Computed values

With PET-MAD-S 1.6 (machine-learned potential), we obtain for MgK2ZnH6 (#225) a mean atomic volume of 11.9 A^3/atom. With DFT (PBEsol), we obtain for Ca2Pb3O8 (C2/m) (at 5 GPa) a mean atomic volume of 14.5 A^3/atom. With DFT-LDA, we obtain for LuScNb2O8 (#119) a mean atomic volume of 13.0 A^3/atom. With DFT-LDA, we obtain for Pb4CdSTe4 (#166) (under uniaxial strain of +1% in the [1-100] direction) a mean atomic volume of 29.4 A^3/atom. With r²SCAN+rVV10, we obtain for HfZr4Se10 (#164) a mean atomic volume of 25.5 A^3/atom. With DFT (r2SCAN), we obtain for Cu5NiSn2 (#139) a mean atomic volume of 13.7 A^3/atom. Calculations on CrSnGe (I4mm) with hybrid DFT (HSE06) yield a mean atomic volume of 15.9 A^3/atom. With MACE-MPA-0 (machine-learned potential), we obtain for GaTaO4 (gallium tantalate) (#30) a mean atomic volume of 11.0 A^3/atom. Calculations on Ti2PdB2 (Cmmm) with hybrid DFT (HSE06) yield a mean atomic volume of 11.2 A^3/atom. With HSE12s, we obtain for PbZn4SSe4 (#160) a mean atomic volume of 25.0 A^3/atom. Calculations on Sc2Al (I4/mmm) with PET-OMAD-S (machine-learned potential) yield a mean atomic volume of 20.7 A^3/atom. With DFT (r2SCAN), we obtain for LaRh2B2O (#139) a mean atomic volume of 12.7 A^3/atom. With MS-B86bl, we obtain for Ga4As3Sb (#160) a mean atomic volume of 24.7 A^3/atom. Calculations on Nb5Pd (#65) ((010)-plane biaxial strain: -1%) with PET-OMat-S (machine-learned potential) yield a mean atomic volume of 17.6 A^3/atom. Calculations on Ba2TiS2Te2 (#139) with DFT (r2SCAN) yield a mean atomic volume of 29.7 A^3/atom. With DFT (r2SCAN), we obtain for Na2YAgI5Br (#1) a mean atomic volume of 37.9 A^3/atom.